crystal	case	functional	remark	result
amorphous In-Zn oxide (In:Zn = 5:1)	Zn atom (neighbours O at 1.91, 1.97, 1.97 and 2.01 Å; nearest metal In at 3.01 Å), defect-free, quenched sample 5	LAK ΔSCF on r2SCAN geometries	not checked against measurements; a learned potential made the glass	Zn 2p XPS binding energy shift vs. the mean over Zn atoms in the defect-free film -0.19 eV
amorphous In-Zn-O with In:Zn = 1:1	metal with a share of the trapped electrons at interstitial H (charge -1; with two electrons trapped on metals)	r2SCAN ΔSCF	not checked against measurements; a learned potential made the glass; without the cell's charged background, about 0.2 eV higher per unit of positive charge; most sites may ionize in a larger cell; most sites include a lasting rearrangement of the glass; most sites are probably less stable than at charge +1	avg. ΔBE(Zn 2p) (13 Zn sites, vs. mean Zn BE of the defect-free film) -0.04 eV; Zn 2p CLS (min. of 13 Zn sites, site BE minus average Zn BE in the defect-free film) -0.38 eV; Zn 2p BE shift vs. the defect-free film's Zn mean (highest of 13 sites occupied by Zn) 0.41 eV
In-Ga-Zn oxide (amorphous, 1:1:2 metal atomic ratio)	Zn atom (neighbours O at 1.89, 1.91, 1.98 and 2.38 Å; nearest metal Ga at 2.79 Å; 2.49 Å from the defect) at an O vacancy (charge +2; the missing O was bonded to 4 Zn; nearest metals Zn at 2.2 Å, Zn at 2.5 Å, Zn at 2.6 Å, Ga at 3.3 Å and Ga at 3.6 Å)	LAK ΔSCF on r2SCAN geometries	not checked against measurements; a learned potential made the glass; without the cell's charged background, about 0.2 eV higher per unit of positive charge	Zn 2p XPS binding energy shift vs. the mean over Zn atoms in the defect-free film 0.93 eV
amorphous In-Zn-O with In:Zn = 1:2	nearest metal to an H on metal at an O vacancy holding one H (charge +1)	LAK ΔSCF on r2SCAN geometries	not checked against measurements; a learned potential made the glass; without the cell's charged background, about 0.2 eV higher per unit of positive charge; some sites include a lasting rearrangement of the glass	avg. ΔBE(Zn 2p) (18 Zn sites, vs. mean Zn BE of the defect-free film) 0.33 eV; Zn 2p CLS (min. of 18 Zn sites, site BE minus average Zn BE in the defect-free film) -0.04 eV; Zn 2p BE shift vs. the defect-free film's Zn mean (highest of 18 sites occupied by Zn) 0.67 eV
In-Ga-Zn oxide (amorphous, 4:1:1 metal atomic ratio)	Zn atom (neighbours O at 1.95, 1.96, 1.97 and 2.00 Å; nearest metal In at 3.02 Å; 2.5 Å from the defect) at interstitial H (charge +1; as a hydroxyl; nearest metals Zn at 2.5 Å, In at 2.6 Å, In at 2.6 Å, In at 3.3 Å and Zn at 3.4 Å)	HSE06 ΔSCF on r2SCAN geometries	not checked against measurements; a learned potential made the glass; without the cell's charged background, about 0.2 eV higher per unit of positive charge	Zn 2p XPS binding energy shift vs. the mean over Zn atoms in the defect-free film -0.26 eV
In-Ga-Zn oxide (amorphous, 2:1:3 metal atomic ratio)	Zn atom (neighbours O at 1.98, 2.00, 2.17 and 2.18 Å; H at 1.67 Å; nearest metal Zn at 2.64 Å; 1.67 Å from the defect) at an O vacancy with one H 2.6 Å away (charge -1; as H on metal; the missing O was bonded to 3 In and 1 Zn; the metals nearest to the vacant site are In at 1.8 Å, Zn at 2.3 Å, In at 2.3 Å, In at 2.6 Å and Zn at 2.8 Å)	LAK ΔSCF on r2SCAN geometries	not checked against measurements; a learned potential made the glass; it may ionize in a larger cell; metals trap two of the electrons, and in HSE06 such forms are almost never as stable as charge +1; without the cell's charged background, about 0.2 eV higher per unit of positive charge	Zn 2p XPS binding energy shift vs. the mean over Zn atoms in the defect-free film -0.13 eV
amorphous InGaZnO4 quenched at 3 K/ps	random atom, defect-free	r2SCAN ΔSCF	not checked against measurements; a learned potential made the glass	XPS binding-energy shift of Zn 2p from the zinc average in the defect-free film (highest value among 16 sites) 0.38 eV; site-to-site variation (1σ) in the Zn 2p core-level shift across 16 sites 0.30 eV; Zn 2p BE shift vs. the defect-free film's Zn mean (average of the 12 sites with 4 O as bonded neighbors) 0.08 eV
amorphous Ga-Zn-O with Ga:Zn = 1:5	Zn atom (with a share of the trapped electrons; neighbours O at 1.94, 2.07 and 2.16 Å; nearest metal Zn at 2.45 Å; 4.13 Å from the defect) at interstitial H (charge -1; as a hydroxyl; nearest metals Zn at 2.5 Å, Zn at 2.6 Å, Zn at 2.7 Å, Zn at 2.8 Å and Zn at 2.9 Å)	r2SCAN ΔSCF	not checked against measurements; a learned potential made the glass; metals trap two of the electrons, and in HSE06 such forms are almost never as stable as charge +1; includes a lasting rearrangement of the glass; without the cell's charged background, about 0.2 eV higher per unit of positive charge	Zn 2p XPS binding energy shift vs. the mean over Zn atoms in the defect-free film 0.12 eV
c-indium oxide	Si_{In}-Zn_{In}, charge 0, on the In site with 6 O at 2.13 to 2.23 Å, atom: Zn with 5 O at 2.02 to 2.19 Å, part of the defect	r2SCAN ΔSCF	such values missed their lab check, which had only other elements	ΔE_B(Zn 2p) relative to Zn_In (q = -1) 0.64 eV; Zn 2p initial-state CLS vs. Zn_In (q = -1) 0.71 eV; core-hole screening contribution to the Zn 2p binding-energy shift with respect to substitutional Zn_In with charge -1 -0.07 eV
amorphous Ga-Zn oxide (Ga:Zn = 1:2)	Zn atom (with a share of the trapped electrons; neighbours O at 1.98, 2.10 and 2.16 Å; nearest metal Zn at 2.37 Å; 3.68 Å from the defect) at interstitial H (charge -1; as a hydroxyl; nearest metals Ga at 2.3 Å, Zn at 2.4 Å, Ga at 2.6 Å, Ga at 2.7 Å and Zn at 2.8 Å)	LAK ΔSCF on r2SCAN geometries	not checked against measurements; a learned potential made the glass; it may ionize in a larger cell; metals trap two of the electrons, and in HSE06 such forms are almost never as stable as charge +1; without the cell's charged background, about 0.2 eV higher per unit of positive charge	Zn 2p XPS binding energy shift vs. the mean over Zn atoms in the defect-free film -0.71 eV
zinc-blende ZnS	P_{S} defect, charge +3, atom: Zn with 3 S at 2.20 to 2.61 Å and 1 P at 2.35 Å, 2.4 Å from the defect	PBEsol ΔSCF on r2SCAN geometries	such values missed their lab check, which had only other elements	Zn 2p core-level shift relative to the perfect crystal 1.41 eV
amorphous In-Ga-Zn oxide (In:Ga:Zn = 1:3:2)	Zn atom (neighbours O at 1.95, 1.99 and 2.19 Å; H at 1.57 Å; nearest metal Ga at 2.84 Å; 1.57 Å from the defect) at an O vacancy holding one H (charge -1; as H on metal; the missing O was bonded to 2 Ga and 1 Zn; nearest metals Ga at 1.5 Å, Ga at 1.6 Å, Zn at 2.0 Å, Ga at 3.5 Å and Zn at 3.5 Å)	HSE06 ΔSCF on r2SCAN geometries	not checked against measurements; a learned potential made the glass; metals trap two of the electrons, and in HSE06 such forms are almost never as stable as charge +1; without the cell's charged background, about 0.2 eV higher per unit of positive charge	Zn 2p XPS binding energy shift vs. the mean over Zn atoms in the defect-free film -0.13 eV
amorphous In-Zn-O with In:Zn = 1:3	Zn atom (neighbours O at 1.95, 1.97 and 1.97 Å; H at 1.70 Å; nearest metal Zn at 2.66 Å; 1.7 Å from the defect) at an O vacancy with one H 2.4 Å away (charge -1; as H on metal; the missing O was bonded to 1 In and 3 Zn; the metals nearest to the vacant site are In at 1.7 Å, Zn at 1.8 Å, Zn at 2.0 Å, Zn at 2.3 Å and In at 3.3 Å)	r2SCAN ΔSCF	not checked against measurements; a learned potential made the glass; it may ionize in a larger cell; metals trap two of the electrons, and in HSE06 such forms are almost never as stable as charge +1; without the cell's charged background, about 0.2 eV higher per unit of positive charge	Zn 2p XPS binding energy shift vs. the mean over Zn atoms in the defect-free film -0.29 eV
amorphous In-Ga-Zn oxide (In:Ga:Zn = 1:3:6)	nearest metal to an H on metal at an O vacancy holding two H (charge 0)	HSE06 ΔSCF on r2SCAN geometries	not checked against measurements; a learned potential made the glass	avg. ΔBE(Zn 2p) (7 Zn sites, vs. mean Zn BE of the defect-free film) 0.44 eV; Zn 2p CLS (min. of 7 Zn sites, site BE minus average Zn BE in the defect-free film) 0.13 eV; Zn 2p BE shift vs. the defect-free film's Zn mean (highest of 7 sites occupied by Zn) 0.88 eV; Zn 2p binding energy shift scatter (1σ, 7 sites where the selected atom is Zn) 0.29 eV
In-Ga-Zn oxide (amorphous, 2:1:2 metal atomic ratio)	Zn atom (neighbours O at 1.92, 1.95 and 2.08 Å; H at 1.62 Å; nearest metal In at 2.83 Å; 1.62 Å from the defect) at an O vacancy holding one H (charge -1; as H on metal; the missing O was bonded to 3 In and 1 Zn; nearest metals In at 1.8 Å, In at 2.2 Å, Zn at 2.2 Å, In at 2.3 Å and Zn at 3.7 Å)	LAK ΔSCF on r2SCAN geometries	not checked against measurements; a learned potential made the glass; it may ionize in a larger cell; metals trap two of the electrons, and in HSE06 such forms are almost never as stable as charge +1; without the cell's charged background, about 0.2 eV higher per unit of positive charge	Zn 2p XPS binding energy shift vs. the mean over Zn atoms in the defect-free film 0.15 eV